Simulation summary

1. SnHg₂Cd₂S₅ in Imm2, orthorhombic: DFT-PBEsol volume 26 Å^3/atom
2. BePbCd₂S₄ in I4̄2m, tetragonal: DFT-PBEsol me* 0.49 m₀
3. RuCu₂Ti in F4̄3m, cubic: LDA+SOC N(E) within ~0.2 eV of EF 0.329 states/eV per atom
4. gray antimony (Sb), +1% biaxial strain in the (11-20) plane: vdW-DF3-opt2 (remark: doubtful: the k-mesh, or the interpolation on it, may be too coarse) N(E) within ~0.2 eV of EF 0.064 states/eV per atom
5. WHf₃O₈ in P6̄m2, hexagonal: rSCAN (remark: doubtful: it includes the strain energy of another functional's geometry) formation energy per atom -2.7 eV/atom
6. Nb₂MoAu in P4/mmm, tetragonal: DFT-r2SCAN ρ_calc 11.53 g/cm3, ⟨dNN⟩ 2.792 Å, cell parameter a 3.308 Å, c-axis length 6.301 Å, mean distance d_avg of the 14 nearest atoms from the Nb site 3.007 Å
7. ZrCuAg₂ in I4/mmm, tetragonal: DFT-r2SCAN calculated bandgap energy 0.0 eV
8. CdN6 in C2, at 15 GPa: DFT-PBEsol lowest optical phonon frequency at Γ (imaginary shown as negative) 64.93 1/cm, average high-frequency dielectric constant 4.980, isotropically averaged refractive index n(λ → ∞) 2.232